bixbyite In₂O₃, O self-interstitial neighboring the O self-interstitial, charge-state-specific ground-state geometry / DD-r2SCAN (remark: not checked against measurements) / P_min (q = 0), lowest principal value of the elastic dipole tensor Pij (P > 0 for expansion): 12.8 eV / intermediate eigenvalue of the elastic dipole tensor in charge state 0 (positive for lattice expansion): 19.3 eV / P1 in the 0 charge state (elastic dipole principal values ordered P1 ≥ P2 ≥ P3, positive for dilatation of the crystal): 23.0 eV
4H-SiC, O interstitial neighboring an O interstitial, 4H polytype, charge +1, spin 1/2, about Cs symmetry, nucleus: Si with 4 C at 1.81 to 1.89 Å, 1.81 Å from the atom with the most spin, mean of 2 alike / DD-PBE0 on HSE06 geometries (remark: this charge is never the stable one; the isotropic part lacks core polarization) / isotropic ²⁹Si hyperfine parameter A_iso: 22.2 MHz / b(²⁹Si) (A∥ = a + 2b): 0.93 MHz
homoepitaxial Ni adatom on Ni(110) / transition-state theory on RPBE (remark: the same calculation in r2SCAN+rVV10 missed its lab check on barriers) / hopping rate per path in the easiest direction at 25 °C: 6.4e+06 s⁻¹ / hopping rate per path in the easiest direction at 100 °C: 8.1e+07 s⁻¹ / hopping rate per path in the easiest direction at 250 °C: 1.5e+09 s⁻¹ / hopping rate per path in the easiest direction at 400 °C: 7.2e+09 s⁻¹
w-CuI with a 180° domain wall on (101̄0), IDB* boundary on {10-10}, +3% equibiaxial strain ⊥ c / HSE06 on r2SCAN+rVV10 geometries (remark: not checked against measurements; small changes of the gap are unreliable) / calculated band gap (of a single domain, on the supercell's k-mesh): 2.6 eV / calculated band gap (with the walls, on the supercell's k-mesh): 2.6 eV / valence band maximum referenced to the monodomain VBM: -0.04 eV / conduction band edge relative to a single domain's: -0.07 eV
rhombohedral SrAg₄Sb₂ in R3̄m, No. 166, r2SCAN-optimized geometry / LAK / average carrier speed at the Fermi level: 6.03 ×10⁵ m/s
Si–C bond hydrolysis of the low-k SiCOH model cluster Si(OSiH₃)(OH)₂-CH₃ in liquid water, in pure water, 3 extra waters treated explicitly, direct reaction without adduct formation, not the most favorable pathway found / PBE0-D3(BJ)/SMD//B3LYP-D4 (remark: this method missed its lab check) / Gibbs energy of activation at 25 °C taken as the largest increase from the reactants or any preceding minimum: 196.8 kJ/mol
N-Si2 dangling bond near the polar Al₀.₂₅Ga₀.₇₅N/Si₃N₄ interfaces, 5.5 Å into the amorphous Si3N4 from interface 1, the metal face, (0001), of Al0.25Ga0.75N against Si3N4, total charge 0, reaction: N• + H2 → N-H + H / hybrid DFT (HSE06) (remark: one path at one site in one model; an end point may not be fully relaxed; not checked against measurements) / EIS − E(DB⁰) − E(H₂, gas): 1.11 eV / reaction energy from isolated reactants to isolated products: -0.23 eV
cuprite (Cu₂O), Cu-site Zn, charge-state-specific ground-state geometry / DD-r2SCAN (remark: the supercell may bias an open shell's anisotropy; not checked against measurements) / P_min (q = 0), lowest principal value of the elastic dipole tensor Pij (P > 0 for expansion): 0.9 eV / intermediate eigenvalue of the elastic dipole tensor in charge state 0 (positive for lattice expansion): 1.7 eV / P1 in the 0 charge state (elastic dipole principal values ordered P1 ≥ P2 ≥ P3, positive for dilatation of the crystal): 2.8 eV
(Al, Ta)-codoped t-HfO₂ (P42/nmc) with dopants on 6.25% and 6.25% of cation sites, respectively, stress-free, Hf₂₈Al₂Ta₂O₆₄ SQS supercell, one configuration / r2SCAN+rVV10 (remark: the tetragonal cell is distorted, and is tetragonal only on average) / mass per unit volume: 10.059 g cm⁻³ / effective phonon frequency of the polar modes: 278 cm^-1
free-standing (110) film of 5 cation layers cut from zinc blende (F-43m) GaN, pristine surface, indexed using lattice parameters 4.5, 4.5 and 4.5 Å / PBEsol on r2SCAN+rVV10 geometries (remark: not checked against measurements) / surface formation energy (mean of both faces): 1.9 J/m2 / E − E_bulk(wurtzite, P63mc): 707.1 meV per cation / energy of the crystal that it was cut from relative to the bulk wurtzite (P63mc) phase: 11.9 meV per cation / magnitude of the vacuum-level step across the film: 0.00 eV
aqueous conversion of [MoO3Cl2(H2O)]²⁻ (distorted octahedral, singlet) to [MoO2Cl2(OH)2]²⁻ (octahedral, singlet), liquid water as the balancing species / LC-ωPBE-D3(BJ)/SMD//B3LYP-D4 with no outer waters (remark: not checked against measurements) / standard Gibbs free energy change at 25 °C: -3.7 kJ/mol
yttrium-doped Hf₀.₅Zr₀.₅O₂ in the polar Pca2_1 phase, Y on 6.25% of cation sites with compensating V_O on 1.56% of O sites, ε_biax = -1%, (001) film, one Hf₁₅Zr₁₅Y₂O₆₃ SQS, monodomain, axes: 1 long, 3 along P (P = 0 in fluorite) / DFT-PBEsol (remark: not checked against measurements) / effective d33 of a film clamped by its substrate, along the film normal: -2.80 pm/V
gaseous InMe2(NiPr2)⁺, doublet, cation of: (diisopropylamido)dimethylindium / ωB97X-D3(BJ) / zero-point energy correction: 7.266 eV
6-atom Al cluster on the Al(111) surface, most favorable adsorption geometry found, cluster unreacted with the surface / DFT-PBEsol (remark: the same calculation in r2SCAN+rVV10 missed its lab check; a larger cell may hold a lower, longer shape) / Eb/n relative to isolated adatoms (positive = attractive): 0.50 eV / E_(N−1) + E1 − EN (adsorbed clusters and isolated adatom): 0.66 eV / energy per atom relative to the bulk metal: 0.34 eV / binding energy per atom relative to free atoms (positive = bound): 3.47 eV / dissociation energy into adsorbed 4-atom and 2-atom clusters: 0.92 eV / dissociation energy into adsorbed 3-atom and 3-atom clusters: 0.90 eV
aqueous Si(OH)₃-OPO(OH)₂ + H₃PO₄ reaction (Si–O cleavage, cluster model of phosphosilicate glass), 3 extra explicit H2O, [etchant] = 1 M, associative pathway / ωB97M-V/SMD//B3LYP-D4 (remark: this method missed its lab check) / Gibbs energy of activation at 25 °C taken as the largest increase from the reactants or any preceding minimum: 27.2 kJ/mol / base-10 logarithm of the per-bond Eyring rate in s⁻¹ at 25 °C and an etchant concentration of 1 mol L⁻¹: 8.0 / decimal logarithm of the second-order Eyring rate coefficient per bond in dm³ mol⁻¹ s⁻¹ at 25 °C and infinite dilution: 8.4
protolytic elimination of CH₄ from AlH(CH₃)₂ + HI to form AlH(CH₃)I in the gas phase / ωB97M-V//ωB97X-D3(BJ) (remark: this method missed its lab check on activation energies) / 298 K activation enthalpy for the singlet channel measured from the separated-reactant asymptote: 8.9 kJ/mol